First-principles data

A freestanding [100]-oriented nanowire, 0.93 nm in diameter, of orthorhombic ZrSi2 [Cmcm, #63] (modeled as a periodic Zr5Si10 cell of 15 atoms) was studied in RPBE on rescaled r2SCAN geometries (remark: this method missed its lab check on elements' work functions; partly reconstructed from the ideal cut), where its work function equals 3.71 eV.
Within r2SCAN+rVV10//rev-vdW-DF2, Al(CH3)ClF(a) → Al(CH3)Cl(a) + F(a) on RuAl(110)-Al/Ru (remark: this method puts whole depositions too far uphill; the slab's lower magnetic state isn't used) is found to have a reaction energy (each species adsorbed separately) of 0.64 eV.
V_O–C_O in monoclinic Ga2O3 (first O site 3-coordinate by Ga, mean 1.91 Å, second O site 4-coordinate by Ga, mean 2.01 Å, spin-only moments 0 μB (charge 0) and 1 μB (charge -1)) was studied in DFT-r2SCAN (remark: one charge is never the lowest (negative U); this method missed its lab check), where its transition level above valence band (0/-1) equals 2.89 eV and its transition level below conduction band (0/-1) equals 0.13 eV.
GaAlAs2 (P-4m2) with Si on 3.12% of the As sites (6.8×10²⁰ cm⁻³) (ordered alloy, periodic array of neutral dopants, at the undoped r2SCAN lattice, no spin-orbit coupling) was studied in DFT-r2SCAN (remark: not checked against measurements), where its band velocity relative to the undoped band's (corrected for the array's band folding, at the Fermi surface) equals 0.96, its spectral weight kept by the unfolded band (at the Fermi surface) equals 88 %, its share of the band on Si (at the Fermi surface) equals 6.5 % and its share of the band on the replaced atom before doping (at the Fermi surface) equals 2.4 %.
The band of the antisymmetric Si-C stretch of CH3 bonded to Si (mixed with the rock of CH3 bonded to Si; one mode per cell) at the reacting site after the step Si-H* + SiMe3Cl → Si-SiMe3* + HCl on H/Si(100)-(2×1) at 1 ML coverage (one H on each dimerized Si) (simulation cell of 1.2 nm²) was studied in rev-vdW-DF2 (remark: the product may have lower forms), where its harmonic wavenumber equals 673 cm-1.
An S atom (in SH; bonded to H, and to Al of the surface; accepting an H bond from O) of reacted H2S (split into SH (on Al) and H (on O)) on hydroxyl-terminated alpha-Al2O3(1-102) with 4.1 terminal and 4.1 bridging OH groups per square nanometer (at a coverage of 0.82/nm²) was studied in r2SCAN ΔSCF on r2SCAN+rVV10 geometries (remark: its lab check passed, but had no case like this; other products may be lower), where its core-level S 2p3/2 binding energy (from the vacuum level of the adsorbate-free surface, calibrated to one measured line) equals 166.68 eV.
A surface Hf atom (bonded to 5 F and O, and to O of the adsorbate; 1.8 Å below the adsorbate-free surface's top heavy atom) beside intact adsorbed H2O2 on amorphous HfO2 with 6.7 F atoms/nm² (at a coverage of 0.84/nm²) was studied in r2SCAN+rVV10 (remark: one small patch, and a learned potential made the glass; the surface is metastable, as it has a lower form; a bond of the surface opens), where its shortest bond length Hf-F equals 1.92 Å, its longest bond length Hf-F equals 2.15 Å, its bond length Hf-O equals 1.98 Å and its bond length Hf-O (to the adsorbate) equals 2.51 Å.
Within rev-vdW-DF2, a bilayer of WSSe (S-W-Se from the bottom) on WSSe (Se-W-S from the bottom) in AbA BcB stacking (under a vertical pressure of 4 GPa, sites lettered from the bottom, anions in capitals) (remark: not checked against measurements) is found to have a valence band maximum relative to the vacuum above of -4.535 eV and a conduction band minimum relative to the vacuum above of -3.711 eV.
The etch step (*Ge)3GeBr + HCl(g) → (*Ge)2GeBrCl + *GeH (HCl breaking the Ge-Ge back bond) on Ge(111) with one H on each top Ge atom (cell area 1.25 nm²) was studied in RPBE//r2SCAN+rVV10 (remark: r2SCAN+rVV10 missed its lab check on barriers), where its activation barrier (from the adsorbed state) equals 2.33 eV, its transition-state energy (relative to the separated reactants) equals 2.31 eV and its reverse barrier equals 1.21 eV.
Within r2SCAN-D4/SMD//B3LYP-D4, the reaction H2O + Hf(OH)3(OHfF2(OH)) → HfF2(OH)2 + Hf(OH)4 in aqueous solution (1 M undissociated species in pure water, implicit solvent only) (remark: checked against only a few measurements) is found to have a Gibbs energy of reaction at 25 °C of 7.0 kJ/mol.
Within RPBE at r2SCAN's lattice, Si_Al–C_N in 2H-AlN (charge 0, Cs symmetry, local vibrational mode: the only one, shared by the defect's Si and C) is found to have a harmonic wavenumber of 945 cm-1.
Within r2SCAN+rVV10, a C atom (bonded to 3 H and C; one of 3 alike) of intact adsorbed (3-aminopropyl)triethoxysilane on amorphous SiO2 with 4.1 F atoms/nm² (at a coverage of 0.69/nm²) (remark: one small patch, and a learned potential made the glass; the surface is metastable, as it has a lower form) is found to have a bond length C-H of 1.09 Å, a bond length C-C of 1.51 Å and a height above the adsorbate-free surface's top heavy atom of 3.2 Å.
the reaction of H2SO4 with Al(OH)2(H2O)–NHAl(OH)2(H2O) (model compound for AlN) that cleaves the Al–N linkage in aqueous solution (explicit solvation by 3 extra waters, 1 molar etchant in preassociated form, bond from metal to entering group formed first) was studied in LC-ωPBE-D3(BJ)/SMD//B3LYP-D4 (remark: this method missed its lab check; the metal has fewer neighbors than in many solids, so may react far more easily than its film; the metal may hold too few waters; ωB97M-V's barriers on metals are below measured ones; forms with a further bridge, which can be much lower, were left out), where its Gibbs energy barrier at 25 °C (largest rise from the reactants or any minimum reached first) equals 74.7 kJ/mol and its log10 of the Eyring rate per bond in s⁻¹ (25 °C, 1 mol/L of preassociated etchant) equals -0.3.
the reaction Ti(N(CH3)2)2Cl2* → Ti(CH3NCH2)(N(CH3)2)Cl2* + H* on Si-terminated C54-TiSi2(111) precovered with 13.9 H per nm² (1.36 nm² cell) was studied in optB88-vdW//rev-vdW-DF2 (remark: the same calculation in rev-vdW-DF2 missed its lab check on clean surfaces' barriers; the surface itself rearranges; may include a further rebuilding of the surface), where its activation barrier from the adsorbed reactant equals 1.42 eV and its energy of the transition state relative to the gas-phase reactant equals 0.55 eV.
gaseous GaMeF2 (name: difluoro(methyl)gallium) was studied in binary-encounter-Bethe (BEB) theory on Hartree-Fock orbitals with an ωB97M-V threshold (remark: this method missed its lab check), where its peak total electron-impact ionization cross section equals 7.05 Å².
Within rev-vdW-DF2, the elementary step CH3CHCH2* → CH3CHCH* + H* on D0₂₃-type ZrAl3(110) with Al termination (remark: not checked against measurements) is found to have a reaction energy (each species adsorbed separately) of 0.10 eV.